DFT results

compound	symmetry	system	functional	result
YGa6	P4/nbm	(101) surface, 4.6 Å film	r2SCAN	surface energy 0.9 J m⁻²
MoPt<sub>4</sub>	I4/mmm, No. 139	silver dopant on a platinum site (next to 12 Pt), 12.5% Ag	r2SCAN	density of states N(E) averaged over approximately E<sub>F</sub> ± 0.4 eV 0.793 states/eV per atom